Simulation summary

r2SCAN+D3(BJ)-ATM predicts that the (11-20) surface of MgYPt4Al2 [R-3m] (4.3 Å film) (remark: doubtful) has a density of states within about 0.2 eV of the Fermi level of 0.362 states/eV per atom.
optPBE-vdW gives the (311) surface of Mn3Ge [Pm-3m] (4.3 Å film) (remark: doubtful) a density of states within about 0.2 eV of the Fermi level of 0.857 states/eV per atom, a spin polarisation near the Fermi level of 6.28 % and a largest spin moment on one atom of 3.000 μB.